Calculated properties

## orthorhombic vanadia (space group Pbcm)
DFT (r2SCAN) results
electronic dielectric constant: 7.90
measured: V2O5 (Pmmn): electronic permittivity = 4

## Li3Sc(BO3)2 (space group P1)
DFT (r2SCAN) results
electronic dielectric constant: 3.01
frequency of the lowest-lying optical mode: 95 cm-1
ω_max(Γ) with LO–TO splitting: 1406 cm-1
inverse effective dielectric constant (1/ε∞ − 1/ε_0): 0.259

## BiAlO3 (space group Cmcm)
hybrid DFT (HSE06) results
electronic dielectric constant: 5.18
min. optical phonon freq. (Γ point): -194 cm-1
ω_max(Γ) with LO–TO splitting: 801 cm-1

## rhombohedral ordered Na0.5Li0.5TaO2 (space group R3m)
DFT (r2SCAN) results
electronic dielectric constant: 7.08
min. optical phonon freq. (Γ point): 44 cm-1
ω_max(Γ) with LO–TO splitting: 704 cm-1

## orthorhombic ordered Ba0.5Ca0.5TiO3 (space group Amm2)
DFT (r2SCAN) results
electronic dielectric constant: 4.83
min. optical phonon freq. (Γ point): 93 cm-1
ω_max(Γ) with LO–TO splitting: 823 cm-1
average frequency of the IR-active modes: 211 cm-1

## orthorhombic Cs2Pd3Se4 (space group Fmmm)
DFT (r2SCAN) results
electronic dielectric constant: 6.82

## Li2Si5O11 (space group C2)
DFT (r2SCAN) results
electronic dielectric constant: 2.22

## trigonal BiGeO6Sb (space group P312)
DFT (r2SCAN) results
electronic dielectric constant: 4.63
frequency of the lowest-lying optical mode: 101 cm-1
ω_max(Γ) with LO–TO splitting: 709 cm-1